Task: estimate the DFT-HSE06 result for trigonal Hf$_4$In$_2$Na$_3$N$_8$F (space group P3m1).
Answer: formation energy from the elements -1.25 eV/atom